Calculated properties

## AlCoIrMn(110) (F-43m), 10.3 Å slab
HSE06 results
mean density of states in a window of roughly ±0.2 eV centred on E_F: 0.292 states/eV per atom
spin polarization around the Fermi energy: 1.79 %
largest atomic spin magnetic moment: 4.138 μB

## Ti6C3O2(110) (C2/m), 13.0 Å slab
PBEsol results
mean density of states in a window of roughly ±0.2 eV centred on E_F: 0.467 states/eV per atom